First-principles data

Compound; Case; Functional; Remark; Result
clean germanium (100) surface with p(2×2) dimer buckling; band of the Ge-Cl stretch of Cl bonded to Ge (one mode per cell) at the reacting site after the step MoO2Cl2 → MoO2Cl* + Cl*, 1.3 nm² cell; PBEsol; the product may have lower forms; harmonic normal-mode frequency 367 cm^-1
amorphous SiO2 slab bearing 4.1 OH per square nanometer of surface; "band of the antisymmetric C-H stretch of CH3 bonded to N (the lower in wavenumber of 2 such; 2 modes per cell) at the reacting site before the step (O)2Hf(NEtMe)2* + H2O → (O)2Hf(NEtMe)(OH)* + HNEtMe (earlier: Hf(NEtMe)4 binds at O-H and loses NEtMe as HNEtMe, then the grafted group loses NEtMe as HNEtMe to another O-H), 1.5 nm² cell"; r2SCAN+rVV10; "such values missed their lab check in r2SCAN+rVV10; one small patch, and a learned potential made the glass"; "intensity-weighted harmonic frequency ΣI_iω_i/ΣI_i 2988 cm^-1; ν_anh (Morse estimate) 2851 cm^-1; harmonic band position after H → D exchange 2213 cm^-1"